First-principles data

reaction Rh(C2H4)2(acac)(g) + 23/4 O2(g) → Rh(s) + 2 C2H4(g) + 5 CO2(g) + 7/2 H2O(g), acac: acetylacetonate by RPBE//rev-vdW-DF2 (remark: this method missed its lab check, putting depositions too far uphill) => electronic reaction energy -23.48 eV, reaction free energy with each gas at 1 bar (200 °C) -25.99 eV, reaction free energy with each gas at 1 bar (300 °C) -26.51 eV, reaction free energy with each gas at 1 bar (400 °C) -27.02 eV
reaction Ru(MeCp)2(g) + CH3CH(CH3)OH(g) → Ru(s) + CH3C(CH3)O(g) + 4 CH3CCH(g) by rev-vdW-DF2 (remark: this method missed its lab check, putting depositions too far uphill) => electronic reaction energy 7.20 eV, reaction free energy with each gas at 1 bar (200 °C) 3.93 eV, reaction free energy with each gas at 1 bar (300 °C) 3.33 eV, reaction free energy with each gas at 1 bar (400 °C) 2.72 eV
the reaction Mo((CH3)3CN)2(N(CH3)2)2(g) + 14 N2H4(g) → Mo(s) + HN(CH3)2(g) + CH3NCH2(g) + 8 HCN(g) + 22 NH3(g) by rev-vdW-DF2 (remark: this method missed its lab check, putting depositions too far uphill) => electronic reaction energy -6.39 eV, reaction free energy with each gas at 1 bar (200 °C) -20.39 eV, reaction free energy with each gas at 1 bar (300 °C) -22.97 eV, reaction free energy with each gas at 1 bar (400 °C) -25.56 eV
reaction Ir(acac)(CO)2(g) + 9/4 N2H4(g) → Ir(s) + 4 CO(g) + 2 H2(g) + 9/4 N2(g) + 3 CH4(g), acac: acetylacetonate by rev-vdW-DF2 (remark: this method missed its lab check, putting depositions too far uphill) => electronic reaction energy 0.79 eV, reaction free energy with each gas at 1 bar (200 °C) -5.61 eV, reaction free energy with each gas at 1 bar (300 °C) -6.72 eV, reaction free energy with each gas at 1 bar (400 °C) -7.83 eV